Simulation summary

rev-vdW-DF2 gives the surface reaction CH3I_ads → CH3_ads + I_ads on single-crystal Pt(111) a C-I bond length in the transition state (breaking bond) of 2.67 Å, a TS imaginary mode frequency with a frozen slab (absolute value) of 388 cm^-1, a Q_ads^TS (Bader, net) of 0.33 e and a ZPE correction to the forward barrier of -0.08 eV.